| compound | case | functional | remark | NQCC C_Q for ²H [MHz] | EFG tensor asymmetry |
|---|---|---|---|---|---|
| amorphous InGaZnO4 | H atom (of a hydroxyl; nearest O at 0.971 and 1.96 Å; its O has Ga at 2.02 Å (which has 5 O), Ga at 2.08 Å (4 O), Zn at 2.10 Å (5 O)) at an O vacancy holding two H (charge +2; as one H on metal and a hydroxyl; the missing O was bonded to 1 In and 2 Ga; nearest metals Ga at 1.9 Å, Ga at 2.1 Å, In at 2.3 Å, Zn at 2.9 Å and Zn at 3.1 Å) | HSE06 on r2SCAN geometries | such values missed their lab check, which had only other elements; a learned potential made the glass; includes a lasting rearrangement of the glass | 0.279 | 0.04 |